According to rev-vdW-DF2 + harmonic transition-state theory, inward Si diffusion at Al-terminated θ-CuAl2(001) (1.4 silicon atoms per square nanometre, from its most stable site on the surface to its most stable site 2.15 to 5 Å down) (remark: not checked against measurements; rough, as the saddle is mainly a motion of other atoms; the saddle leads to a state with a displaced host atom) has a base-10 logarithm of the rate constant in s⁻¹ at 200 °C of -8.1, a base-10 logarithm of the rate constant in s⁻¹ at 300 °C of -4.5 and a base-10 logarithm of the rate constant in s⁻¹ at 400 °C of -1.9.
At the BEEF-vdW + harmonic transition-state theory on rescaled rev-vdW-DF2 geometries and vibrations level, outward hopping of H atoms at the TiSi(210) surface with Si/Ti termination (axes b < c < a, the most weakly bound atom of an adsorbed layer of 10.3 H atoms/nm² (10 per cell), with the others left on the surface, from its most stable site up to 2.15 Å deep to that on the surface, no tunneling) (remark: not checked against measurements; the saddle leads to a state with another adatom moved) shows a base-10 logarithm of the rate constant in s⁻¹ at 200 °C of 6.7, a base-10 logarithm of the rate constant in s⁻¹ at 300 °C of 7.8 and a base-10 logarithm of the rate constant in s⁻¹ at 400 °C of 8.6.